TASK gives Mg2ZnP2 (P3m1) a calculated band-gap energy of 2.13 eV. PBEsol predicts that orthorhombic Mo6B5 (Amm2, no. 38) has a bulk modulus of 314 GPa. HSE06 gives orthorhombic Zn2TaN3 (Cmc2_1, no. 36) an a-axis lattice thermal conductivity at 300 K (BTE, HSE06) of 20.47 W/(m K), a κph,b (300 K, HSE06 BTE) of 21.11 W/(m K), a lattice thermal cond. κ_latt ∥ c (T = 300 K, HSE06, Boltzmann eq.) of 24.01 W/(m K), a mean free path above which phonons carry half of the heat at 300 K (Boltzmann transport, HSE06) of 116.7 nm, an average isotopically pure lattice thermal conductivity at 300 K (BTE, HSE06) of 22.76 W/(m K) and a Γ_4ph/Γ_total of heat-carrying modes (300 K, BTE, HSE06) of 6.5 %. r2SCAN predicts that monoclinic Ac3ThBi4 (C2/m, no. 12) has a λ⟨ω²⟩ of 19 meV² and a logarithmic average phonon frequency ω_log in r2SCAN of 9.6 meV. r2SCAN gives tetragonal Li5Pd2As (P4/mmm, no. 123) a mean atomic volume of 13.7 Å^3/atom. r2SCAN predicts that the (001) surface of Cu2HgTiSe4 (I-42m) (remark: may be polar) has a surface formation energy of 0.94 J/m^2. Boltzmann equation in the hybrid HSE06 predicts that rhombohedral magnesium fluosilicate (R-3, no. 148) has a relative coherence contribution to the lattice thermal conductivity at 300 K (BTE, HSE06) of 5.35 %, a κph anisotropy ratio (max/min, 300 K, HSE06-BTE) of 1.16, a lowest directional lattice thermal conductivity at 300 K from the Boltzmann transport equation with HSE06 of 4.53 W/(m K), a mean relative phonon linewidth at 300 K (BTE, HSE06) of 1.80 % and a κl,avg (HSE06, T = 300 K) of 4.77 W/(m K). PBEsol gives orthorhombic Cu2In3Sn (Fmm2, no. 42) a modulus of elasticity in shear of 35 GPa and a tensile modulus of 91 GPa.